Calculated properties

We ran DFT (LDA) on Al₄Cu₂Ag (I4/mmm, no. 139) and found that its mean atomic volume is 14.9 Å³ per atom. When GeSi₇ (Pmm2, no. 25) (ε_[001] = +2%, uniaxial) is calculated with GAM, the mean atomic volume is 20.5 Å³ per atom. When Al3P2As (P-4m2) (at 3 GPa) is calculated with PET-OMat-S+D3(BJ) (machine-learned potential), the mean atomic volume is 20.4 Å³ per atom. We ran DFT-PBEsol on ZnCuAgGeTe₄ (I4̄, no. 82) ((001) biaxial strain, ε = -1.5%) and found that its mean atomic volume is 27.8 Å³ per atom. We ran r²SCAN+rVV10 on Sn2PtS3Se3 (Cm) and found that its mean atomic volume is 23.2 Å³ per atom. We ran SevenNet-l3i5 (machine-learned potential) on YGeBi (Cmcm) and found that its mean atomic volume is 26.3 Å³ per atom. When In₃PtPd₂ (P3̄m1, no. 164) is calculated with DFT-HSE06, the mean atomic volume is 17.5 Å³ per atom. When Zr₂Hf₂CN₃ (P4/mmm, no. 123) is calculated with DFT-PBEsol, the mean atomic volume is 11.8 Å³ per atom. When CuSr (R3̄m, no. 166) is calculated with DFT-HSE06, the mean atomic volume is 32.3 Å³ per atom. When Zn₂Au₂Pd (R3̄m, no. 166) ((0001) biaxial strain, ε = -1.5%) is calculated with DFT-PBEsol, the mean atomic volume is 14.9 Å³ per atom. When V4ZnC2P (P-6m2) is calculated with DFT-PBEsol, the mean atomic volume is 11.2 Å³ per atom. We ran DFT-HSE06 on InGaBP3 (P63mc) (-1% biaxial strain in the (0001) plane) and found that its mean atomic volume is 18.6 Å³ per atom. When LaSb₂O₄I (P4/mmm, no. 123) is calculated with AM05, the mean atomic volume is 18.4 Å³ per atom. We ran PBEsol+U on AlMg₂CuTe₄ (I4̄2m, no. 121) and found that its mean atomic volume is 30.1 Å³ per atom. We ran DFT-r2SCAN on Al₂InAs₃ (I4̄m2, no. 119) and found that its mean atomic volume is 24.6 Å³ per atom. We ran r²SCAN+D3(BJ) on SnTiSe₄ (C2/m, no. 12) ((100) biaxial strain, ε = -1.2%) and found that its mean atomic volume is 24.2 Å³ per atom. When GaZn₂PdBa (Imm2, no. 44) (P = 2 GPa) is calculated with DFT-PBEsol, the mean atomic volume is 20.2 Å³ per atom. We ran MS1 on Ag₂BaP₂ (I4/mmm, no. 139) and found that its mean atomic volume is 21.3 Å³ per atom. We ran OFR2 on NiMn₅ (P6̄2m, no. 189) and found that its mean atomic volume is 10.3 Å³ per atom. When In₃Se₂ (C2/m, no. 12) is calculated with DFT-r2SCAN, the mean atomic volume is 27.0 Å³ per atom. When Bi₂InTe (P1̄, no. 2) is calculated with DFT-PBEsol, the mean atomic volume is 32.3 Å³ per atom. When Mg₅SSe₄ (I4/mmm, no. 139) is calculated with BEEF-vdW, the mean atomic volume is 20.5 Å³ per atom. When Ag₂PdNiO₄ (P2/m, no. 10) is calculated with PET-OMAD-S (machine-learned potential), the mean atomic volume is 12.4 Å³ per atom. We ran optB88-vdW on Al₂PtNi (P4/mmm, no. 123) and found that its mean atomic volume is 13.5 Å³ per atom. When MoTi₂Te₆ (C2/m, no. 12) is calculated with rVV10, the mean atomic volume is 27.7 Å³ per atom. When AgAu₃Cs₄ (Pmm2, no. 25) is calculated with DFT-HSE06, the mean atomic volume is 43.3 Å³ per atom. We ran r²SCAN+D3(BJ) on SnHgMg₂ (Fm3̄m, no. 225) and found that its mean atomic volume is 21.9 Å³ per atom. When Al₃NiRu₂ (P3̄m1, no. 164) (P = 2.5 GPa) is calculated with PET-OMat-S (machine-learned potential), the mean atomic volume is 12.8 Å³ per atom. We ran PET-OMAD-S (machine-learned potential) on TiAg5 (P-62m) and found that its mean atomic volume is 16.5 Å³ per atom. When ZnSc₂GeO₆ (R3̄, no. 148) is calculated with DFT-HSE06, the mean atomic volume is 10.8 Å³ per atom. We ran DFT-r2SCAN on GaAgC₄P₂N₂ (Cmm2, no. 35) and found that its mean atomic volume is 27.4 Å³ per atom. We ran HSE06+D3(BJ) on In₂Sb₂Te₃Se₃ (Pm, no. 6) and found that its mean atomic volume is 27.5 Å³ per atom.